Crystal  Symmetry  Functional  Volume per atom [Å³/atom]
tetragonal BrGdS  P4/nmm, #129  PBEsol  22.9